First-principles data

- AlInSc₂N₄ [Pmm2, #25], substitutional cadmium on the aluminum site (CdAl), site fraction 1/4: r2SCAN (remark: doubtful: the moment doesn't fit the electron count, so bands are partly filled on this k-mesh) theoretical largest eigenvalue gap in the neighborhood of the Fermi level 1.698 eV, theoretical energy gap between occupied and unoccupied states 0.000 eV
- ZnPbSSe [P3m1, #156]: r2SCAN+D3(BJ) theoretical largest eigenvalue gap in the neighborhood of the Fermi level 0.485 eV, theoretical energy gap between occupied and unoccupied states 0.485 eV